First-principles data

DFT-PBEsol run on Rb2SeBr4 [I4/mmm], (110) in-plane biaxial strain of -1% finished: E(ε) − E(0) = 0.456 meV per atom, average in-plane stress (σxx + σyy)/2 (tensile > 0) = -0.201 GPa
HSEsol run on 3R-WS2 [R3m] finished: computed band gap Eg = 1.64 eV [experiment: optical gap 2.07 eV (3R)]